Simulation summary

At the HSE06 level, AuZr2B2 (Cmmm) (fixed Ti2AuB2 cell) shows an average DOS within approximately ±0.2 eV of the Fermi level of 0.263 states/eV per atom.